Crystal & System & Method & Remark & Result \\
\hline
pristine Co(0001) & ordered monolayer of the phosphonic acid C10H6F17O3P (R-PO(OH)2 → RPO3H* + ½ H2, R = 1H,1H,2H,2H-perfluorodecyl), surface density 3.17 molecules per nm², 1 in each cell & optB88-vdW on rev-vdW-DF2 geometries & not checked against measurements & reaction energy per molecule relative to the uncoated surface and gas-phase molecules (negative = favorable) -2.89 eV \\
bare β-Ga2O3(010) & ordered monolayer of the carboxylic acid C9H18O2 (R-COOH → RCOO* + H*, R = octyl, H* on a surface anion), 4.37 molecules per nm², 3 per cell & rev-vdW-DF2 & not checked against measurements; the uncoated surface has a lower, rebuilt form & reaction energy per molecule relative to the uncoated surface and gas-phase molecules (negative = favorable) -2.92 eV; areal reaction energy ΔE/A (uncoated surface and gas as reference, ΔE < 0 favorable) -12.7 eV/nm² \\
bare Ti(0001) & ordered monolayer of the thiol C10H5F17S (R-SH → RS* + ½ H2, R = 1H,1H,2H,2H-perfluorodecyl), 2.25 molecules per nm², 1 per cell & rev-vdW-DF2 & not checked against measurements; r2SCAN+rVV10's magnetism here may be an artefact; without spin, though the layer may be magnetic & reaction energy per molecule relative to the uncoated surface and gas-phase molecules (negative = favorable) -3.64 eV; areal reaction energy ΔE/A (uncoated surface and gas as reference, ΔE < 0 favorable) -8.2 eV/nm² \\
alpha-phase Al2O3 with a clean exposed (1-102) plane & ordered monolayer of the phosphonic acid C4H11O3P (R-PO(OH)2 → RPO3H* + H*, R = butyl, H* on a surface anion), surface density 4.11 molecules per nm², 1 in each cell & rev-vdW-DF2 & not checked against measurements & reaction energy per molecule relative to the uncoated surface and gas-phase molecules (negative = favorable) -4.23 eV; areal reaction energy ΔE/A (uncoated surface and gas as reference, ΔE < 0 favorable) -17.4 eV/nm² \\
pristine Au(111) & ordered monolayer of the carboxylic acid C7H6O2 (R-COOH → RCOO* + ½ H2, R = phenyl), surface density 3.92 molecules per nm², 2 in each cell & rev-vdW-DF2 & not checked against measurements; without the herringbone reconstruction & reaction energy per molecule relative to the uncoated surface and gas-phase molecules (negative = favorable) 0.00 eV; areal reaction energy ΔE/A (uncoated surface and gas as reference, ΔE < 0 favorable) 0.0 eV/nm²; Φ_bare 5.50 eV \\
pristine Rh(111) & ordered monolayer of the carboxylic acid C9H18O2 (R-COOH → RCOO* + ½ H2, R = octyl), surface density 4.02 molecules per nm², 1 in each cell & r2SCAN+rVV10 on rev-vdW-DF2 geometries & not checked against measurements & reaction energy per molecule relative to the uncoated surface and gas-phase molecules (negative = favorable) -1.66 eV; Φ_bare 5.24 eV \\
pristine Pd(111) & ordered monolayer of the amine C18H39N (R-NH2 → RNH2*, R = octadecyl), surface density 4.36 molecules per nm², 2 in each cell & BEEF-vdW on rev-vdW-DF2 geometries & not checked against measurements; r2SCAN+rVV10's magnetism here may be an artefact & reaction energy per molecule relative to the uncoated surface and gas-phase molecules (negative = favorable) -1.64 eV; Φ_bare 5.47 eV \\
clean θ-TaN(0001) (Ta-terminated) & ordered monolayer of the phosphonic acid C6H7O3P (R-PO(OH)2 → RPO3H* + ½ H2, R = phenyl), surface density 3.84 molecules per nm², 2 in each cell & r2SCAN+rVV10 on rev-vdW-DF2 geometries & not checked against measurements; the uncoated surface has a lower, rebuilt form; not every molecule is bonded to the surface; a ring has leant over, and binds through its carbons; a proton has passed between the heads, so the equation gives their average form & reaction energy per molecule relative to the uncoated surface and gas-phase molecules (negative = favorable) -3.98 eV \\
pristine Pt(111) & ordered monolayer of the amine C12H27N (R-NH2 → RNH2*, R = dodecyl), surface density 4.28 molecules per nm², 2 in each cell & rev-vdW-DF2 & not checked against measurements & reaction energy per molecule relative to the uncoated surface and gas-phase molecules (negative = favorable) -1.92 eV; areal reaction energy ΔE/A (uncoated surface and gas as reference, ΔE < 0 favorable) -8.2 eV/nm²; Φ_bare 5.99 eV \\
pristine Re(0001) & ordered monolayer of the amine C6H7N (R-NH2 → RNH2*, R = phenyl), surface density 3.81 molecules per nm², 2 in each cell & r2SCAN+rVV10 on rev-vdW-DF2 geometries & not checked against measurements; not every molecule is bonded to the surface; a ring has leant over, and binds through its carbons & reaction energy per molecule relative to the uncoated surface and gas-phase molecules (negative = favorable) -1.60 eV \\
pristine Ta(110) & ordered monolayer of the thiol C6H5F9S (R-SH → RS* + ½ H2, R = 1H,1H,2H,2H-perfluorohexyl), surface density 2.61 molecules per nm², 1 in each cell & optB88-vdW on rev-vdW-DF2 geometries & not checked against measurements & reaction energy per molecule relative to the uncoated surface and gas-phase molecules (negative = favorable) -3.47 eV \\
pristine Al(111) & ordered monolayer of the alkyne C20H38 (R-C≡CH → RCC* + ½ H2, R = octadecyl), surface density 4.84 molecules per nm², 1 in each cell & r2SCAN+rVV10 on rev-vdW-DF2 geometries & not checked against measurements; a thicker slab binds a little more weakly & reaction energy per molecule relative to the uncoated surface and gas-phase molecules (negative = favorable) -1.91 eV \\
bare β-Mo2N-type tetragonal W2N(001) & ordered monolayer of the amine C4H11N (R-NH2 → RNH2*, R = butyl), surface density 5.46 molecules per nm², 1 in each cell & rev-vdW-DF2 & not checked against measurements; the uncoated surface has a lower, rebuilt form & reaction energy per molecule relative to the uncoated surface and gas-phase molecules (negative = favorable) -1.55 eV; areal reaction energy ΔE/A (uncoated surface and gas as reference, ΔE < 0 favorable) -8.5 eV/nm² \\
unpassivated (110) face of rutile-structured TiO2 & ordered monolayer of the thiol C11H25NS (R-SH → RS* + H*, R = 11-aminoundecyl, H* on a surface anion), surface density 2.61 molecules per nm², 1 in each cell & r2SCAN+rVV10 on rev-vdW-DF2 geometries & not checked against measurements; sensitive to the slab's thickness & reaction energy per molecule relative to the uncoated surface and gas-phase molecules (negative = favorable) -1.95 eV \\
pristine Nb(110) & ordered monolayer of the thiol C10H5F17S (R-SH → RS* + ½ H2, R = 1H,1H,2H,2H-perfluorodecyl), surface density 3.26 molecules per nm², 1 in each cell & optB88-vdW on rev-vdW-DF2 geometries & not checked against measurements & reaction energy per molecule relative to the uncoated surface and gas-phase molecules (negative = favorable) -3.79 eV \\
clean AlN(10-10) surface & ordered monolayer of the carboxylic acid C19H38O2 (R-COOH → RCOO* + H*, R = octadecyl, H* on a surface anion), surface density 3.24 molecules per nm², 1 in each cell & optB88-vdW on rev-vdW-DF2 geometries & not checked against measurements & reaction energy per molecule relative to the uncoated surface and gas-phase molecules (negative = favorable) -6.63 eV \\
pristine (-111) facet of monoclinic-phase ZrO2 & ordered monolayer of the carboxylic acid C8H8O2 (R-COOH → RCOO* + H*, R = benzyl, H* on a surface anion), surface density 4.51 molecules per nm², 2 in each cell & r2SCAN+rVV10 on rev-vdW-DF2 geometries & not checked against measurements & reaction energy per molecule relative to the uncoated surface and gas-phase molecules (negative = favorable) -2.42 eV \\
pristine (001) facet of monoclinic-phase HfO2 & ordered monolayer of the carboxylic acid C13H23F3O2 (R-COOH → RCOO* + H*, R = 12,12,12-trifluorododecyl, H* on a surface anion), surface density 3.79 molecules per nm², 1 in each cell & r2SCAN+rVV10 on rev-vdW-DF2 geometries & not checked against measurements; the surface may rebuild to a lower form; includes a rearrangement of the surface & reaction energy per molecule relative to the uncoated surface and gas-phase molecules (negative = favorable) -3.72 eV \\
bare Ir(111) & ordered monolayer of the thiol C10H5F17S (R-SH → RS* + ½ H2, R = 1H,1H,2H,2H-perfluorodecyl), 2.62 molecules per nm², 1 per cell & rev-vdW-DF2 & not checked against measurements; a thicker slab probably binds a little more strongly & reaction energy per molecule relative to the uncoated surface and gas-phase molecules (negative = favorable) -2.47 eV; areal reaction energy ΔE/A (uncoated surface and gas as reference, ΔE < 0 favorable) -6.5 eV/nm² \\
bare Cu(100) & ordered monolayer of the alcohol C4H10O (R-OH → RO* + ½ H2, R = butyl), 3.94 molecules per nm², 1 per cell & rev-vdW-DF2 & not checked against measurements & reaction energy per molecule relative to the uncoated surface and gas-phase molecules (negative = favorable) -0.66 eV; areal reaction energy ΔE/A (uncoated surface and gas as reference, ΔE < 0 favorable) -2.6 eV/nm²; Φ_bare 4.81 eV \\
bare TiN(100) & ordered monolayer of the carboxylic acid C19H38O2 (R-COOH → RCOO* + ½ H2, R = octadecyl), 4.48 molecules per nm², 2 per cell & rev-vdW-DF2 & not checked against measurements & reaction energy per molecule relative to the uncoated surface and gas-phase molecules (negative = favorable) -3.78 eV; areal reaction energy ΔE/A (uncoated surface and gas as reference, ΔE < 0 favorable) -16.9 eV/nm²; Φ_bare 3.19 eV \\
bare tetragonal SrTiO3(001), SrO-ended & ordered monolayer of the phosphonic acid C4H11O3P (R-PO(OH)2 → RPO3H* + H*, R = butyl, H* on a surface anion), 4.95 molecules per nm², 3 per cell & BEEF-vdW on rev-vdW-DF2 geometries & not checked against measurements & reaction energy per molecule relative to the uncoated surface and gas-phase molecules (negative = favorable) -2.46 eV \\
pristine Ag(111) & ordered monolayer of the alkyne C20H38 (R-C≡CH → RCC* + ½ H2, R = octadecyl), surface density 4.63 molecules per nm², 1 in each cell & optB88-vdW on rev-vdW-DF2 geometries & not checked against measurements & reaction energy per molecule relative to the uncoated surface and gas-phase molecules (negative = favorable) -2.16 eV \\
bare RuAl(110) & ordered monolayer of the thiol C12H10S (R-SH → RS* + ½ H2, R = biphenyl-4-yl), 3.99 molecules per nm², 2 per cell & BEEF-vdW on rev-vdW-DF2 geometries & not checked against measurements; r2SCAN+rVV10's magnetism here may be an artefact & reaction energy per molecule relative to the uncoated surface and gas-phase molecules (negative = favorable) -2.12 eV; Φ_bare 4.91 eV \\